First-principles data

formula; symmetry; method; remark; total magnetic moment per atom [μB per atom]
B2 MgAg; Pm-3m, no. 221; r²SCAN; -; 0.00
monoclinic CoFe3O6; Cm, no. 8; r²SCAN; -; 0.10
tetragonal CePtSi3; I4mm, no. 107; r²SCAN; -; 0.18
HoLuO3; R32; optB86b-vdW; 4f moments left out; 0.00
Zr4NiAg; I422; r²SCAN; -; 0.00
trigonal WMo2O6; P-31m, no. 162; r²SCAN; -; 0.00
rock-salt LuTe; Fm-3m; r²SCAN; -; 0.00
cubic ScFe; Pm-3m, no. 221; GGA-PBE; -; 0.41